Computed values

Ir2CuMg (No. 35) | HSE06 | volume per atom: 14.4 A^3/atom
MgNb2Ir3 (No. 123) | AM05 | volume per atom: 15.4 A^3/atom
SnZr2S3Se3 (No. 156) | LDA | formation energy: -1.16 eV per atom
Sn4Se3Te (R-3m), +1.5% biaxial strain in the (0001) plane | PBEsol (remark: without LO-TO splitting) | highest phonon wavenumber at q = 0 (without LO–TO splitting): 153 cm⁻¹
half-Heusler TaIrGe, under biaxial strain of -1% in the (110) plane | r2SCAN | frequency of the lowest Γ-point optical mode (negative values denote imaginary frequencies): 180.0 cm⁻¹ | average high-frequency dielectric constant: 16.41 | static refractive index n(0) averaged over directions: 4.051
BaCa3Ge8 (No. 155), uniaxially strained by -4.5% along [0001] | r2SCAN | frequency of the lowest Γ-point optical mode (negative values denote imaginary frequencies): -52.82 cm⁻¹
AlCoRhNi (No. 47) | WC | DOS near EF (about ±0.2 eV): 1.315 states/eV per atom | average band velocity magnitude at EF: 2.223 10⁵ m/s | spin polarization P close to the Fermi level: -39.38 % | max. atomic spin moment ms: 1.393 μB
Ba2V3O9 (No. 4), uniaxially strained by +1.5% along [001] | r2SCAN | max. atomic spin moment ms: 0.769 μB
TaVC2 (P4/mmm) | HISS | volume per atom: 9.9 A^3/atom
Cu2GaAl2 (No. 164) | r2SCAN | formation energy: -0.14 eV per atom
CaScCu2Pb2 (No. 164) | r²SCAN+SOC | formation energy: -0.40 eV per atom
Mg2SnGeAs2P2 (No. 5) | PBEsol | K0: 59 GPa